Simulation summary

crystal, symmetry, case, functional, remark, result, measured
K2NiF4-type Ca2SiO4, I4/mmm, "+2.4% uniaxial strain along [110], other dimensions held", r2SCAN+D4, -, static dielectric constant 16.3, -
AgAlS2 (silver aluminum sulfide), "P3m1, #156", +0.5% biaxial strain in the (10-10) plane, HSE06, -, "calculated smallest direct gap 2.862 eV; energy relative to the unstrained cell 0.471 meV/atom; mean in-plane stress, positive in tension 0.826 GPa", "unstrained AgAlS2 (chalcopyrite, I-42d): band gap = 3.13 eV"
Sr2Zn3Al4Si (strontium zinc aluminum silicide), "P-4m2, #115", -, mBEEF, -, density of states within about 0.2 eV of the Fermi level 0.285 states/eV per atom, -
Ag2HfSe3, Imm2, -, PBEsol, -, shear modulus (Hill average) 8.26 GPa; Young's modulus (Hill average) 23.57 GPa; Poisson's ratio (Hill average) 0.426; longitudinal speed of sound in a polycrystal 3.113 km/s; transverse speed of sound in a polycrystal 1.117 km/s, -
Ba-Pt-Al compound BaPtAl2, "R-3m, #166", -, PET-OMat-S (machine-learned potential), -, lowest optical phonon at the zone centre (negative if imaginary) 58.54 cm⁻¹, -
SrAgAsO4, "Cmcm, #63", -, r2SCAN+D3(BJ)-ATM, -, formation energy -1.83 eV per atom, -
Cd4Zn2Se5Te, "P3m1, #156", at 0.5 GPa, PBEsol, -, volume 26.9 Å³ per atom, -
InGa2Te2 (indium gallium telluride), "R3m, #160", -, HSE06, -, density of states within about 0.2 eV of the Fermi level 0.272 states/eV per atom, -
Sc2Se3 (scandium(III) selenide), "R-3, #148", -, r2SCAN+rVV10, -, calculated band gap 1.30 eV, Sc2Se3 (Fddd): band gap = 2.13 eV
ZnHgSn2P3Sb, "P1, #1", -, HSE06, -, formation energy -0.09 eV per atom, -
CaZn2Ga2N4, Cm, -, r2SCAN, -, mean electron effective mass 0.19 electron masses, -
Ru5PdSi4 (ruthenium palladium silicide), "P4/mmm, #123", -, TM, -, volume 12.8 Å³ per atom, -
NbTi5C6 (niobium titanium carbide), "P-3m1, #164", +3% uniaxial strain along [0001], PBEsol, -, volume 10.3 Å³ per atom, -
1T-SiTe2, P-3m1, -, SCAN+rVV10, -, volume 27.9 Å³ per atom, -
CdZn2STe2, "I-4m2, #119", -, Stillinger-Weber (force field), -, shear modulus (Hill average) 24.57 GPa; Young's modulus (Hill average) 65.22 GPa; elastic constant C11 94.12 GPa; elastic constant C12 42.90 GPa; elastic constant C13 51.50 GPa; elastic constant C33 86.33 GPa, -
BiBr3, C2/m, -, rev-vdW-DF2, without LO-TO splitting, highest zone-center phonon frequency 161 cm⁻¹, -
Ba2MgCaSe4, P2/m, -, r2SCAN, -, formation energy -2.05 eV per atom, -
In2BP2Sb, P3m1, -, r2SCAN, -, volume 23.8 Å³ per atom, -
RbBaP (rubidium barium phosphide), "P6_3/mmc, #194", -, PBEsol, -, hole mass (harmonic mean over directions) 0.217 m_e; shear modulus (Hill average) 19.68 GPa; Young's modulus (Hill average) 48.57 GPa; elastic constant C11 57.98 GPa; elastic constant C12 27.15 GPa, -
Ti-Zn compound Ti4Zn, "I4/mmm, #139", -, MACE-MPA-0 (machine-learned potential), -, lowest optical phonon at the zone centre (negative if imaginary) 108.5 cm⁻¹, -
MoGaO3 (molybdenum gallium oxide), "P2_1/m, #11", -, SCAN, not the ground state, largest spin moment on one atom 2.574 μB, -
FeAlGe, P4/nmm, -, SevenNet-l3i5 (machine-learned potential), -, volume 14.5 Å³ per atom, -
GaI2 (gallium diiodide), "C2/m, #12", -, vdW-DF-cx, -, formation energy -0.83 eV per atom, -
TaNbPdNi, P4mm, -, HSE06, doubtful: it includes the strain energy of another functional's geometry, formation energy -0.32 eV per atom, -
CaMnRhP2, I-4m2, -, HSE06, -, volume 15.1 Å³ per atom, -
K2SrSnS4 (potassium strontium tin sulfide), "I-42m, #121", -, HLE16, -, mean electronic relative permittivity 3.584; long-wavelength refractive index (mean over directions) 1.893; birefringence (extraordinary less ordinary index) 0.103, -
TaWMoP3 (tantalum tungsten molybdenum phosphide), "Cm, #8", -, PET-MAD-S 1.6 (machine-learned potential), -, lowest optical phonon at the zone centre (negative if imaginary) 121.7 cm⁻¹, -
Cd7Se5Te2, "R3m, #160", -, PBEsol, doubtful: the gap is so narrow that the bands may be crossed or inverted, calculated smallest direct gap 0.030 eV, -
MgB2GeO6, "R-3, #148", -, LDA, -, elastic Debye temperature 818.1 K, -
Ag2Al2SSe3, C2, +2.4% uniaxial strain along [100], r2SCAN, -, "energy relative to the unstrained cell 1.877 meV/atom; uniaxial stress, positive in tension 1.089 GPa", -
Hf2IrPtCu2Al2, "P-4m2, #115", -, PBEsol, without LO-TO splitting, highest zone-center phonon frequency 286 cm⁻¹, -
RuP4 (ruthenium tetraphosphide), "C222_1, #20", -, SevenNet-0 (machine-learned potential), without LO-TO splitting, highest zone-center phonon frequency 363 cm⁻¹, -